diamond-cubic Ge, In_Ge–As_Ge, at the measured lattice, charge 0, atom: Ge with 3 Ge at 2.42 to 2.43 Å and 1 In at 2.55 Å, 2.6 Å from the defect
functional: DFT (r2SCAN)
ground-state q_Bader(Ge): -0.13 e
Δq_Bader(Ge) relative to the pristine bulk: -0.13 e